First-principles data

We ran HISS on Co₅Se₈ (#119) and found that its density of states within about 0.4 eV of the Fermi level is 0.239 states/eV per atom.
We ran v2-sregTM on a neutral Pd antisite on the Ag site in La₂Pd₃AgP₄ (#115) (40-atom cell) and found that its density of states within about 0.4 eV of the Fermi level is 0.343 states/eV per atom.
We ran DFT (LDA) on Ga₄NPAs₂ (#25) (remark: doubtful: the average over energy may be far from the value at the Fermi level itself, and can even change the other way) and found that its density of states within about 0.4 eV of the Fermi level is 0.037 states/eV per atom.
We ran r2SCAN-L on Pt substituting for Ni in Y12Ni6Sn (Im-3) (1 in 12) and found that its density of states within about 0.4 eV of the Fermi level is 0.836 states/eV per atom.
We ran SCAN on Cd on a lattice site in Al (#139) (1 in 36) and found that its density of states within about 0.4 eV of the Fermi level is 0.392 states/eV per atom.
When an In-for-Mg substitution in MgLa₂CBi (#123) (1 in 6) is calculated with r2SCAN+SOC, the density of states within about 0.4 eV of the Fermi level is 0.415 states/eV per atom.
When a Hf-for-Ir substitution in IrAl₃ (#194) (12.5% Hf) is calculated with DFT (r2SCAN), the density of states within about 0.4 eV of the Fermi level is 0.155 states/eV per atom.
When Nb₁₄MoRh (#123) is calculated with BEEF-vdW, the density of states within about 0.4 eV of the Fermi level is 1.075 states/eV per atom.
When a Nb-for-Sc substitution in ScAu₂Zn (#225) (12.5% Nb) is calculated with r2SCAN+SOC, the density of states within about 0.4 eV of the Fermi level is 0.439 states/eV per atom.
We ran DFT-PBEsol on a neutral Hf antisite on the Ga site in full-Heusler HfCo₂Ga (32-atom cell) and found that its density of states within about 0.4 eV of the Fermi level is 0.580 states/eV per atom, its spin polarisation near the Fermi level is 22.80 %, its net spin moment of the cell is 8.348 μB and its largest spin moment on one atom is 0.597 μB.
We ran HISS on Si substituting for Al (next to 3 C) in Al8C3N4 (R-3m) (12.5% Si) and found that its density of states within about 0.4 eV of the Fermi level is 0.108 states/eV per atom.
We ran r2SCAN+rVV10 on a Li-for-Au substitution in BaMg₂Au₂ (#139) (1 in 10) and found that its density of states within about 0.4 eV of the Fermi level is 0.495 states/eV per atom.